DFT results

According to r2SCAN on r2SCAN+rVV10 geometries, a surface Ru atom (bonded to 2 H and 9 Ru; level with the adsorbate-free surface's top heavy atom; one of 3 alike) beside reacted Ta(NtBu)(NEt2)3 (turned into C16H40N4Ta (with H from the slab, with no bond to the surface)) on Ru(0001) slab with H adatoms in threefold fcc sites at full monolayer coverage (adsorbate coverage of 0.63 per nm²) (remark: other products may be lower) has a net Bader charge of the ruthenium atom in the ground state of 0.10 e and a Bader atomic charge q(Ru) in the core-hole final state, hole charge counted of -0.20 e.